Simulation summary

At the B3LYP-D4/C-PCM level, the transition state in the aqueous cleavage of the Nb-N bond of NbO(OH)2-NHNbO(OH)2 (a cluster model of the oxidised surface of a nitride of Nb) by acid hydrolysis with H3O⁺ (3 further explicit waters, etchant at 1 mol/L, hydrolysis; at this point: Nb-N breaks) shows a Nb-N distance (bond to the leaving group) of 3.192 Å and a magnitude of the imaginary frequency of 42 cm-1.